Compound & Space group & Case & Theory & Result \\
\hline
LaYSc2O6 & #164 & -1% (0001) biaxial strain & r2SCAN & length of lattice vector a 3.628 angstrom; c lattice constant 12.45 angstrom; density 4.841 g cm⁻³; mean NN distance 2.118 angstrom; shortest center-to-vertex distance in the Y coordination polyhedron 2.310 angstrom; maximum first-shell bond length around yttrium 2.310 angstrom \\
GeSi5 & #156 & - & PBEsol0 & calculated direct band gap 2.808 eV \\